Crystal & Space group & System & Theory & Remark & Result \\
\hline
ZrTiVS$_{6}$ & P3m1, No. 156 & with the lattice vectors of ZrTiSnS$_{6}$ & PBEsol+DMFT & - & largest lasting moment of a d shell in the paramagnet 1.067 μB; largest instantaneous moment of a d shell 1.939 μB; mass enhancement of the quasiparticles 1.999 \\
ZrVI$_{6}$ & P$\bar{3}$1m, No. 162 & under 4 GPa pressure & PBEsol+DMFT & not the ground state & largest lasting moment of a d shell in the paramagnet 2.951 μB; largest instantaneous moment of a d shell 3.114 μB \\
Ru$_{2}$AlSi$_{2}$ & P$\bar{3}$m1, No. 164 & - & PBEsol+DMFT & - & largest lasting moment of a d shell in the paramagnet 0.080 μB; largest instantaneous moment of a d shell 1.386 μB; mass enhancement of the quasiparticles 1.099 \\
CaMnBr5Cl & P1 & - & PBEsol+DMFT & - & largest lasting moment of a d shell in the paramagnet 3.399 μB; largest instantaneous moment of a d shell 3.602 μB \\